Simulation summary

formula; case; theory; remark; molecular E_ads, negative for exothermic adsorption [eV]
clean ruthenium (0001) surface; "tricarbonyl(trimethylenemethane)ruthenium adsorbed on a full inhibitor layer of butanoic acid (bound by nPrCOOH → C4H7O2* + ½ H2; 6.3 per nm²), 1.57 nm² supercell"; optB88-vdW//r2SCAN+rVV10; not checked against measurements; -0.46
amorphous HfO₂ surface with 6.7 F atoms per nm²; "MoO2Cl2 adsorbed on a full inhibitor layer of butanethiol (bound by BuSH + F* → C4H9S* + HF; 4.2 per nm²), 1.19 nm² supercell"; optB88-vdW//r2SCAN+rVV10; "not checked against measurements; one patch of a glass that a learned potential made; the slab has a lower form"; -0.99
TiN(111) capped by 1 ML O in the next-layer N positions, with one in three O bearing H; "bis(ethylcyclopentadienyl)ruthenium adsorbed on a full inhibitor layer of trimethoxy(propyl)silane (bound by Si(nPr)(OMe)3 + H* → SiC5H13O2* + CH4O; 1.8 per nm²), less one molecule per cell,, 1.62 nm² supercell"; optB88-vdW//r2SCAN+rVV10; not checked against measurements; -1.73
clean tungsten (110) surface; "MoO2Cl2 adsorbed on a full inhibitor layer of ethanol (bound by EtOH → C2H5O* + ½ H2; 6.7 per nm²), less one molecule per cell,, 1.48 nm² supercell"; r2SCAN+rVV10; "not checked against measurements; it binds more strongly between the inhibitors; the adsorbed precursor is ionized, so this holds only at about one per cell; the reference layer relaxed to a lower form"; -0.93
clean copper (110) surface; "MoO2Cl2 adsorbed on a full inhibitor layer of (dimethylamino)trimethylsilane (bound by SiMe3(NMe2) → SiC5H14N* + ½ H2; 1.9 per nm²), less one molecule per cell,, 1.08 nm² supercell"; rev-vdW-DF2//r2SCAN+rVV10; not checked against measurements; -1.97